Calculations on a-Hf0.55Ti0.45O2 with r2SCAN+rVV10 (remark: a learned potential made the glass) yield a vibrational specific heat (harmonic, T = 100 K) of 0.144 J/g·K, a vibrational specific heat (harmonic, T = 150 K) of 0.222 J/g·K, a vibrational specific heat (harmonic, T = 200 K) of 0.284 J/g·K, a vibrational specific heat (harmonic, T = 250 K) of 0.331 J/g·K, a vibrational specific heat (harmonic, T = 300 K) of 0.366 J/g·K and a vibrational specific heat (harmonic, T = 400 K) of 0.411 J/g·K.

With r2SCAN+rVV10, we obtain for a-Hf0.55Al0.45O1.775 (remark: a learned potential made the glass) a vibrational specific heat (harmonic, T = 100 K) of 0.130 J/g·K, a vibrational specific heat (harmonic, T = 150 K) of 0.204 J/g·K, a vibrational specific heat (harmonic, T = 200 K) of 0.267 J/g·K, a vibrational specific heat (harmonic, T = 250 K) of 0.317 J/g·K, a vibrational specific heat (harmonic, T = 300 K) of 0.354 J/g·K and a vibrational specific heat (harmonic, T = 400 K) of 0.404 J/g·K.